Computed values

| Crystal | Symmetry | Method | Electron mass (at 2° from a) [m_e] | Electron mass (along b) [m_e] | Electron mass (at 2° from the normal to the ab plane) [m_e] |
|---|---|---|---|---|---|
| Bi₃WO₇ | C2 | r²SCAN+U | 1.1 | 4.2 | 7.3 |